Calculated properties

With r²SCAN+rVV10, we obtain for Zn₅Te₄Se [I4̄] a net magnetic moment μ of 0.0 μ_B/atom.
With r2SCAN meta-GGA, we obtain for La₂O₂Te [P3̄m1] a net magnetic moment μ of 0.0 μ_B/atom.